Calculated properties

osmium oxide OsO₄ in C2/c
functional: r2SCAN
lattice constant a: 9.418 Å
unit-cell edge length b: 4.473 Å
length of lattice vector c: 8.562 Å
unit-cell angle β: 116.48 °